First-principles data

| formula | symmetry | case | functional | energy relative to the R3 order with 100% unlike pairs [meV/atom] |
|---|---|---|---|---|
| rhombohedral LiSc2BiO6 | No. 146 | R3 order with 75% unlike pairs | DFT (PBEsol) | -18.03 |